Computed values

rhombohedral Hf<sub>6</sub>ON (R-3) by r2SCAN, with a whole hole → σ<sub>abs</sub> at the first N K-edge XAS peak (FCH) 1.848 Mb, position of the lowest-energy peak in the nitrogen K-edge X-ray absorption spectrum calculated with a full 1s core hole 400.77 eV, position of the first maximum in the first derivative of the full-core-hole N K-edge XAS spectrum 397.0 eV, position of the nitrogen K-edge absorption maximum in the full core-hole (FCH) approximation 400.8 eV